Computed values

Compound; Space group; Case; Functional; Result
ZrS; P4/nmm, #129; Lu_Zr, 1 in every 16 substituted; GGA-PBEsol; substitution energy E_sub -0.51 eV
CsCl-type TmAu; -; -; MS1; net spin moment 0.80 μ_B/atom
CuTa2O6; Imm2; (100) surface, 8.5 Å film; r²SCAN; electron affinity χ 6.16 eV
BaAu6Si8; R-3, #148; Ge_Si (6-fold site), 1 in every 16 substituted; MS-B86bl; DOS within ~0.4 eV of E_F 0.347 states/eV per atom